{"compound": "monoclinic Ga(NO₂)(NO₃)₄", "space_group": "C2, no. 5", "method": "r2SCAN+rVV10", "E_f [eV atom⁻¹]": -0.5}
{"compound": "tetragonal SrNdCoO₄", "space_group": "I4mm, no. 107", "method": "r2SCAN", "E_f [eV atom⁻¹]": -2.7}